At the rev-vdW-DF2 level, the reaction AlClI* → AlI* + Cl* on Al-terminated γ-TiAl(110) (remark: this method missed its lab check) shows an activation barrier from the adsorbed reactant of 0.34 eV. At the hybrid DFT (HSE06) level, Rh (Fm-3m) (remark: not checked against measurements) shows a product ρλ of resistivity and mean free path (constant mean free path) of 3.58 ×10⁻¹⁶ Ω m². At the binary-encounter-Bethe (BEB) theory on Hartree-Fock orbitals with an ωB97M-V threshold level, gaseous Bi(OMe)2 (name: dimethoxobismuth) (remark: not checked against measurements) shows a peak total electron-impact ionization cross section of 12.9 Å² and an electron energy at the peak of the ionization cross section of 76 eV. At the RPBE//rev-vdW-DF2 level, the reaction Al(CH2CHCH2)(C2H5)* → Al(C2H5)* + CH2CHCH2* on Al/Rh-terminated RhAl(110) (remark: this method puts whole depositions too far uphill; a bond is so stretched that an adsorbate may be little more than its pieces) shows a reaction energy (each species adsorbed separately) of -0.46 eV. At the r2SCAN+rVV10 level, wurtzite-structure Al$_{0.75}$Sc$_{0.25}$N containing 2.08 at.% magnesium and 2.08 at.% silicon relative to total cations (fully relaxed, single Al$_{34}$Sc$_{12}$SiMgN$_{48}$ SQS, single domain) (remark: this method missed its lab check) shows a piezoelectric constant d33 of 14.0 pm/V, a piezoelectric constant d31 of -5.2 pm/V, a piezoelectric constant d15 of -2.7 pm/V and a piezoelectric constant d33,f of a clamped film (along c) of 8.64 pm/V. According to hybrid DFT (HSE06), a Gd$_\text{Si}$ center in c-silicon (defect charge +1, Gd relaxes away from the ideal site) (remark: from a small supercell, whose images affect the defect strongly) has a distance from Gd to Si (the 2 nearest Si among the neighbors of Gd and of its starting site) of 2.68 Å, a stretching force constant between Gd and Si (the 2 nearest Si among the neighbors of Gd and of its starting site) of 6.6 eV/Å², a distance from Gd to Si (the 3rd to 4th nearest Si among the neighbors of Gd and of its starting site) of 2.87 Å and a stretching force constant between Gd and Si (the 3rd to 4th nearest Si among the neighbors of Gd and of its starting site) of 4.8 eV/Å². According to r2SCAN+rVV10, a free-standing (-101) film of 8 cation layers cut from monoclinic (P21/c) Hf0.5Zr0.5O2 (Hf and Zr in alternate planes, with 3 × (O replaced by NH) on each face per 35 Å² cell) (remark: not checked against measurements) has a polar displacement of the cations relative to the anions in the film's middle (in-plane magnitude) of 0.059 Å and a polar displacement of the cations relative to the anions in the film's middle (out-of-plane magnitude) of 0.000 Å. According to r2SCAN on r2SCAN+rVV10 geometries, a C atom (bonded to 3 F and C; one of 2 alike) of intact adsorbed hexafluoroacetylacetone (enol) on clean, distorted cubic TaN(100) surface (coverage = 0.65/nm2) (remark: the thin slab distorts; the surface is metastable, as it has a lower form) has a Bader charge of C (ground state) of 1.77 e, a Bader charge of C (with the core hole, counting its charge) of 0.76 e, an adsorbate's gain of Bader electrons with the core hole (which overstates the charge transfer) of 0.57 and a range of the initial-state C 1s shifts over the like atoms (highest less lowest) of 0.35 eV. At the r2SCAN + spin-orbit coupling level, LaRh$_3$Si$_2$ (No. 191) (remark: not checked against measurements; the lattice has imaginary phonons at 295 K in one or more functionals) shows a ballistic conductance per area (across the (0001) plane) of 0.673 ×10¹⁵ S/m², a ballistic conductance per area (across the (10-10) plane) of 0.238 ×10¹⁵ S/m², a ballistic conductance per area (across the (11-20) plane) of 0.239 ×10¹⁵ S/m², a ballistic conductance per area (across the (10-11) plane) of 0.570 ×10¹⁵ S/m² and a ballistic conductance per area (mean over all planes) of 0.422 ×10¹⁵ S/m². According to B2GP-PLYP-D3(BJ)//ωB97X-D3(BJ), the electron-attachment-induced fragmentation of vapor-phase GaCl$_2$ into GaCl⁻ and neutral Cl (remark: not checked against measurements) has a thermochemical threshold energy at 0 K of 1.84 eV. At the PBEsol on HSE06 geometries level, C on O's site in wurtzite ZnO (P63mc) (charge +1, spin 3/2, about C3v symmetry, nucleus: Zn with 4 O at 1.97 Å, 3.24 Å from the atom with the most spin) (remark: this charge is never the stable one; the isotropic part lacks core polarization) shows an isotropic ⁶⁷Zn hyperfine coupling a of -1.76 MHz and an axial ⁶⁷Zn hyperfine coupling b (A∥ = a + 2b) of 0.10 MHz. According to LAK on r2SCAN geometries, an In atom (neighbours O at 2.03, 2.14, 2.18 and 2.25 Å; nearest metal Zn at 2.96 Å; 1.88 Å from the defect) with the most spin in its sphere at an O vacancy (charge +1; the missing O was bonded to 2 In and 2 Zn; nearest metals In at 1.9 Å, In at 2.2 Å, Zn at 2.4 Å, Zn at 3.1 Å and Zn at 3.6 Å) in low-density a-InGaZnO$_4$ (ρ = 5.53 g/cm³) (remark: not checked against measurements; a learned potential made the glass; the isotropic part lacks core polarization; this form is never the stable one in HSE06) has an isotropic ¹¹⁵In hyperfine coupling of 2643 MHz, a principal ¹¹⁵In hyperfine value (smallest in size) of 2562 MHz, a principal ¹¹⁵In hyperfine value (middle in size) of 2565 MHz and a principal ¹¹⁵In hyperfine value (largest in size) of 2801 MHz. At the harmonic transition-state theory on r2SCAN+rVV10//rev-vdW-DF2 level, splitting of chemisorbed or physisorbed Al(CH$_3$)I into AlI* + CH$_3$* on aluminum-terminated θ-CuAl$_2$(001) (remark: the same calculation in rev-vdW-DF2 missed its lab check on barriers) shows a log10 of the forward rate constant in s⁻¹ (200 °C) of 5.7, a log10 of the forward rate constant in s⁻¹ (300 °C) of 6.8, a log10 of the forward rate constant in s⁻¹ (400 °C) of 7.6 and a log10 of the backward rate constant in s⁻¹ (300 °C, per site at unit coverages) of 9.4. At the DFT (LDA) level, a bilayer of α-In2Se3-type In2S3 (fourfold side up) on α-In2Se3-type In2S3 (fourfold side down) in AbBcA AcBbA stacking (stacking written from the bottom layer up, anion sites capitalized) (remark: not checked against measurements; a layer's own planes slip at some shifts, so it may keep its form only by symmetry) shows an energy relative to AbBcA BaCcB stacking of 85.74 meV per unit cell and an interlayer spacing between the facing atomic planes of 3.641 Å. At the LAK on r2SCAN geometries level, an O atom (bonded to 3 Zn; to 4 Zn without the defect; 1.71 Å from the defect) at interstitial H (charge +1; as a hydroxyl; nearest metals Zn at 2.4 Å, Zn at 2.4 Å, Zn at 2.6 Å, Zn at 2.8 Å and Zn at 2.8 Å) in amorphous gallium-zinc oxide (1:5 Ga:Zn) (remark: such values missed their lab check; a learned potential made the glass; includes a lasting rearrangement of the glass) shows a quadrupole coupling C_Q of ¹⁷O of 3.94 MHz. According to transition-state theory on RPBE//r2SCAN+rVV10, the etch step HF(g) → F (on 1 Ga) + H (on 1 O) (HF splitting its H-F bond, starting over Ga and O) on fluorinated β-Ga2O3(010), with 2.9 terminal F and 8.7 bridging F per nm² (simulation cell of 1.37 nm²) (remark: not checked against measurements; a higher saddle may lie on the way; the surface is metastable, as it has a lower form) has a log10 of the rate of crossing the barrier in s⁻¹ (from the gas at 1 Torr, per free site, 600 °C) of 0.4, a log10 of the rate constant of crossing the barrier in s⁻¹ (from the adsorbed state, 25 °C) of -4.0, a log10 of the rate constant of crossing the barrier in s⁻¹ (from the adsorbed state, 250 °C) of 3.3 and a log10 of the rate constant of crossing the barrier in s⁻¹ (from the adsorbed state, 600 °C) of 7.3.